Computed values

## one Ne atom on free-standing monolayer h-BN with a ten-atom hole (two fused rings) whose 8 rim atoms each carry one H, penetration transition state, optimized defect has two distinct faces, one denoted upper
r2SCAN+rVV10 results
remark: within the noise
ν_imag along the path (sheet atoms frozen): 56 cm^-1